Computed values

[optB86b-vdW on r2SCAN geometries] cubic ruthenium silicide (RuSi) (Pm-3m), solute La atoms, rich limits from the elemental reference phases or the onset of spontaneous vacancy formation, neglecting secondary compound phases (remark: the same calculation in r2SCAN missed its lab check; this route is in doubt): equilibrium activation energy of diffusion by Ru vacancies, from its most stable site (Ru-rich) = 6.11 eV, equilibrium activation energy of diffusion by Ru vacancies, from its most stable site (Si-rich) = 4.30 eV
[PBEsol on r2SCAN geometries] Ru2Al3 (I4/mmm), dissolved Ag, rich limits set by the pure elements or spontaneous vacancies, ignoring other compounds (remark: the same calculation in r2SCAN missed its lab check; this route is in doubt): equilibrium activation energy of diffusion by Ru vacancies, from its most stable site (Ru-rich) = 5.52 eV, equilibrium activation energy of diffusion by Al vacancies, from its most stable site (Ru-rich) = 2.91 eV, equilibrium activation energy of diffusion by Ru vacancies, from its most stable site (Al-rich) = 3.84 eV, equilibrium activation energy of diffusion by Al vacancies, from its most stable site (Al-rich) = 6.83 eV
[DFT (r2SCAN)] cubic Ru-Ti compound RuTi (Pm-3m), solute Au atoms, rich limits from the elemental reference phases or the onset of spontaneous vacancy formation, neglecting secondary compound phases (remark: this method missed its lab check; this route is in doubt): equilibrium activation energy of diffusion by Ru vacancies, from its most stable site (Ru-rich) = 7.71 eV, equilibrium activation energy of diffusion by Ru vacancies, from its most stable site (Ti-rich) = 5.01 eV